With r2SCAN+rVV10, we obtain for an m-ZrO<sub>2</sub> (111) slab in vacuum (P21/c, 6 cation layers) (bare, Si_Zr doping, 1 per 49 Å² cell, dopants in the first subsurface cation layer) (remark: this method missed its lab check) an E<sub>seg</sub> (vs. middle of the slab, negative = favorable) of -0.578 eV per Si. With r2SCAN+rVV10, we obtain for an unsupported (010) nanosheet comprising 6 cationic layers of orthorhombic Pca21-HfO<sub>2</sub> (polar axis c, 2×1 cell, bare, doped with 1 Si for Hf per 53 Å² cell, dopants in the second cation layer at the face with the higher vacuum level before doping) (remark: this method missed its lab check) an E<sub>seg</sub> (vs. middle of the slab, negative = favorable) of -0.437 eV per Si.